DFT results

| Compound | Space group | Case | Theory | Remark | Result |
|---|---|---|---|---|---|
| alpha-quartz SiO2 | P3221 | Ir on Si's site, net spin 3 μB at charge 0 and 2 μB at charge -1, in a metastable form at charge -1 | hybrid DFT (HSE06) | such values missed their lab check | E(q = 0, Req of q = -1) − E(q = 0, Req of q = 0) 1.05 eV; dimensionless Huang–Rhys coupling constant S for the defect relaxing in charge state 0 from its charge -1 geometry 39; effective phonon energy ħΩ in charge state 0, along the 0/-1 configuration coordinate 20 meV; E(q = -1, Req of q = 0) − E(q = -1, Req of q = -1) 1.02 eV; dimensionless Huang–Rhys coupling constant S for the defect relaxing in charge state -1 from its charge 0 geometry 35; effective phonon energy ħΩ in charge state -1, along the 0/-1 configuration coordinate 21 meV |
| InGaZnO4 | No. 10 | Mg–Zn complex (Mg_Zn–Zn_Ga), Ga and Zn ordered in rows, charge 0, spin 1/2, about C1 symmetry, nucleus: O with 1 Ga at 1.94 Å, 1 Mg at 2.04 Å and 1 Zn at 2.08 Å, with the most spin | r²SCAN on HSE06 geometries | - | ¹⁷O quadrupole coupling constant -8.19 MHz; integrated spin magnetization in the atom's Voronoi volume 0.567 electrons |
| gas-phase reaction CH3C(CH3)NC(CH3)O → CH3C(CH3)NH + CH2CO | - | - | r²SCAN+rVV10//PBE0-D3(BJ) | not checked against measurements | molar enthalpy of reaction at 298 K 126.3 kJ mol⁻¹ |
| β-Si3N4(0001) (6.0 NH2/nm², 6.0 NH/nm²) | - | C atom (bonded to H, O and 2 C; one of 4 alike) of intact adsorbed Hf(OiPr)4, θ = 0.67 nm⁻² | r²SCAN ΔSCF on r²SCAN+rVV10 geometries | its lab check passed, but had no case like this | C 1s XPS binding energy referred to the vacuum level of the surface before adsorption and calibrated to a single measured peak 290.48 eV |